Computed values

According to HSE, Ag2CdGeS4 (Pna2_1) has an ε_∞ of 5.70, a refr. index of 2.39, a birefringence of 0.046, an electronic zero-frequency reflectivity R(0) of 0.168 and a high-frequency polarizability α_∞ of 26.9 Å³ per formula unit.

According to r²SCAN, CaFe2O4-type SrSc2O4 has an ε_∞ of 4.19, an ε_0 − ε_∞ of 14.3, a refr. index of 2.05, a birefringence of 0.067, an electronic zero-frequency reflectivity R(0) of 0.118 and a high-frequency polarizability α_∞ of 10.7 Å³ per formula unit.